At the HSE06 on r²SCAN geometries level, an O atom (of a hydroxyl; neighbours In at 2.26 Å (which has 6 O), In at 2.30 Å (5 O), In at 2.33 Å (6 O); H at 1.007 Å; 1.01 Å from the defect) at interstitial H (charge +1; as a hydroxyl; nearest metals In at 2.6 Å, In at 2.7 Å, In at 2.8 Å, In at 2.9 Å and In at 3.0 Å) in amorphous ternary oxide containing indium and zinc in a mole ratio of 5 to 1 (remark: such values missed their lab check; a learned potential made the glass; the sign means little, as η is near 1) shows a ¹⁷O C_Q of -2.82 MHz and an EFG asymmetry parameter η of 0.97.
According to r²SCAN ΔSCF on r²SCAN+rVV10 geometries, a surface Zn atom (bonded to 3 O, and to Cl of the adsorbate; level with the adsorbate-free surface's top heavy atom; Zn-O 1.94 to 2.08 Å, Zn-adsorbate Cl 2.29 Å) beside reacted HCl (split into Cl (on Zn) and H (on O)) on ZnO(10$\bar{1}$0) (wurtzite, clean surface) (coverage 0.75 × 10¹⁴ cm⁻²) (remark: its lab check passed, but had no case like this; other products may be lower) has a Zn 2p3/2 core-level shift with respect to the substrate line of 0.89 eV, an initial-state contribution to the Zn 2p3/2 core-level shift relative to the substrate peak of 0.71 eV and a final-state (screening) contribution to the Zn 2p3/2 binding energy shift from the substrate line of 0.18 eV.
According to r²SCAN, N on O's site next to Zn on Ga's site in beta-Ga2O3 [C2/m] (charge +3, at a 4-fold site of Ga and a 3-fold site of O, C1 but nearly Cs symmetry) has an average distance between the defect N atom and 2 neighboring O atoms of 1.379 Å and a net spin magnetic moment of 1 μB.
At the HSE06 on r²SCAN geometries level, a Zn atom (bonded to 4 O at 1.89 to 2.06 Å) in amorphous ternary oxide containing indium and zinc in a mole ratio of 1 to 5 (defect-free quenched configuration #4) (remark: such values missed their lab check; a learned potential made the glass) shows a ⁶⁷Zn quadrupole coupling C_Q (eQV_zz/h) of 31.8 MHz.
At the r²SCAN level, Be on C's site in Mo2C [Pbcn] (remark: not checked against measurements) shows a solution energy of Be relative to bulk Be and diamond of 1.95 eV.
At the r²SCAN level, a magnesium–vacancy defect pair ($\mathrm{Mg_{Al}}$–$\mathrm{V_{Al}}$) in AlN (net spin moment: 3 μB for charge -1, 2 μB for charge -2) (remark: the spin is unsure; the pair isn't bound at some charges; this method missed its lab check) shows a (−/2−) thermodynamic transition level above the valence band edge of 1.81 eV and a (−/2−) thermodynamic transition level below the conduction band edge of 3.10 eV.
At the RPBE level, diffusion of Pd through the fcc Cu lattice (remark: the same calculation in r2SCAN missed its lab check) shows an excess energy of Pd on a substitutional site over the most favorable Pd configuration there of 0.00 eV and an energy of the Pd_Cu–V_Cu pair relative to the most stable Pd state there of 0.98 eV.
According to GGA-PBEsol, the band of the bend of NH bonded to two Si (the highest in wavenumber of 3 such; one mode per cell) at the reacting site after the step N-HfCl3* + NH3 → N-HfCl2(NH2)* + HCl (earlier: HfCl4 binds at N-H and loses Cl as HCl) on β-Si$_3$N$_4$(0001) with surface densities of 6.0 nm⁻² for NH$_2$ and 6.0 nm⁻² for NH (in-plane cell area of 1.5 nm²) (remark: such values missed their lab check in r2SCAN+rVV10; the product may have lower forms) has a harmonic frequency of 1267 1/cm.
At the r²SCAN on HSE06 geometries level, lead substituting for aluminum in α-Al$_2$O$_3$ (q = 0, S = 1/2, approximately C3 symmetry) shows a net spin magnetization summed over all Al sites of 0.00 electrons, a net spin magnetization summed over all O sites of 0.68 electrons and a net spin magnetization summed over all Pb sites of 0.33 electrons.
At the r²SCAN+rVV10 level, the etch step (*O)3Si(OH) + HF(g) + NH3(g) → (*O)2SiF(OH) + *OH + NH3(g) (HF breaking the Si-O back bond, with NH3 as the proton's relay) on a-SiO$_2$ slab carrying 1.4 free OH per nm² of surface (at the silicon atom originally bound to oxygen at 1.62, 1.64, 1.64 and 1.66 Å, with the 1.66 Å bond being cleaved, 1.45 nm² slab model) (remark: one patch of a glass that a learned potential made; one site of one small amorphous model; the surface is metastable, as it has a lower form) shows a ZPE correction to the coadsorption energy of both molecules before reaction of 0.25 eV and a vibrational zero-point energy of the separated products relative to that of the separated reactants of 0.13 eV.
At the GGA-PBEsol level, the band of the rock of CH3 bonded to C (the 2nd highest in wavenumber of 3 such; one mode per cell) at the reacting site after the step O-AlMe(OiPr)* + H2O → O-Al(OH)(OiPr)* + CH4 (earlier: AlMe2(OiPr) monomer binds at O-H and loses Me as CH4) on amorphous InGaZnO$_4$ with 6.9 OH/nm² (in-plane cell area of 1.2 nm²) (remark: not checked against measurements; one small patch, and a learned potential made the glass; the product may have lower forms; rough, from few k-points) shows an infrared intensity per cell, sum of the two in-plane polarizations of 44 km/mol.
According to rev-vdW-DF2, the reaction AlH3(N(CH3)3)* → AlH2(N(CH3)3)* + H* on Al-terminated θ-CuAl2(001) precovered with 6.2 I per nm² (in-plane cell area 1.46 nm²) has a transition-state Al–H bond length for the bond being broken of 2.17 Å, a rigid-slab imaginary frequency at the first-order saddle point, given as a positive number of 103 1/cm, a Bader charge on the adsorbate in the transition state (net) of -0.20 e and a zero-point energy correction to the forward activation energy of -0.03 eV.